DFT results

Calculations on a short-circuited bottom SrRuO3(001) (SrO-terminated) / tetragonal P4mm BaTiO3(001) / top Pd(001) capacitor (17 cation planes thick, ending in TiO2, cubic perovskite SrRuO3 and fcc Pd strained to fit the film, abrupt single-domain model, polarized away from the top interface, reached by spontaneous reversal from the opposite polarity, at the interface that the polarization points away from) with r2SCAN+rVV10 (remark: not checked against measurements) yield an interplanar distance from the film's interfacial cation layer to the nearest electrode plane of 2.21 Å, a buckling of the interfacial electrode plane of 0.00 Å, a QTAIM charge per unit area on the closer half of the electrode of 0.71 e/nm², an average Bader charge per O atom in the film's outermost O layer of -1.18 e and a max. height of film O above the film's terminating cation layer of 0.09 Å.
Calculations on a shorted capacitor of wurtzite Ga0.67Sc0.33N (0001) between Hf-ended HfN(111) electrodes (8 cation planes thick, ordered alloy with zigzag chains of the rarer cation, rock-salt HfN strained to fit the film, single domain, at the interface that the polarization points away from) with r2SCAN+rVV10 (remark: not checked against measurements; an interface reacted) yield an interplanar distance from the film's interfacial cation layer to the nearest electrode plane of 2.77 Å, a buckling of the interfacial electrode plane of 0.10 Å, a QTAIM charge per unit area on the closer half of the electrode of 13.56 e/nm², an average Bader charge per N atom in the film's outermost N layer of -1.75 e and a max. height of film N above the film's terminating cation layer of 1.82 Å.
Calculations on a short-circuited oxide capacitor of tetragonal PbTiO3 (001) (P4mm) on SrRuO3(001) and under SrMoO3(001), both electrodes with SrO termination (17 cation planes thick, ending in TiO2, cubic perovskite SrRuO3 and cubic perovskite SrMoO3 strained to fit the film, abrupt single-domain model, polarized away from the top interface, at the interface that the polarization points away from) with r2SCAN+rVV10 (remark: not checked against measurements) yield an interplanar distance from the film's interfacial cation layer to the nearest electrode plane of 2.10 Å, a buckling of the interfacial electrode plane of 0.35 Å, a QTAIM charge per unit area on the closer half of the electrode of 3.33 e/nm², an average Bader charge per O atom in the film's outermost O layer of -1.30 e and a max. height of film O above the film's terminating cation layer of 0.29 Å.
Calculations on a short-circuited MoN(0001)/Zn0.67Mg0.33O(0001)/MoN(0001) capacitor with a wurtzite film and Mo-terminated electrodes (8 cation planes thick, ordered alloy with zigzag chains of the rarer cation, NiAs-type MoN strained to fit the film, single domain, at the interface that the polarization points away from) with r2SCAN+rVV10 (remark: not checked against measurements; an interface reacted) yield an interplanar distance from the film's interfacial cation layer to the nearest electrode plane of 2.57 Å, a buckling of the interfacial electrode plane of 0.18 Å, a QTAIM charge per unit area on the closer half of the electrode of 6.29 e/nm², an average Bader charge per O atom in the film's outermost O layer of -1.26 e and a max. height of film O above the film's terminating cation layer of 1.29 Å.
With r2SCAN+rVV10, we obtain for the short-circuited TiN(111)/Pca2_1-Hf0.5Zr0.5O2(001)/TiN(111) heterostructure with each electrode terminated by its N plane (8 cation planes thick, ordered alloy, rock-salt TiN strained to fit the film, abrupt single-domain model, polarization counted from cubic fluorite, with 1/2 H added for each outermost cation at its top interface, polarized away from the top interface, at the interface that the polarization points away from) (remark: not checked against measurements; an electrode reconstructed; the film reconstructed here) an interplanar distance from the film's interfacial cation layer to the nearest electrode plane of 3.65 Å, a buckling of the interfacial electrode plane of 0.24 Å, a QTAIM charge per unit area on the closer half of the electrode of 1.30 e/nm², an average Bader charge per H atom in the film's outermost H layer of 0.46 e, an average Bader charge per O atom in the film's outermost O layer of -1.28 e and a max. height of film H above the film's terminating cation layer of 2.76 Å.